{"formula": "TaNi5Al4", "sg": "P4/mmm", "xc": "DFT (r2SCAN)", "density of states within about 0.2 eV of the Fermi level [states/eV per atom]": 0.543}
{"formula": "Co5Al6", "sg": "Immm", "xc": "DFT (r2SCAN)", "bulk modulus [GPa]": 175}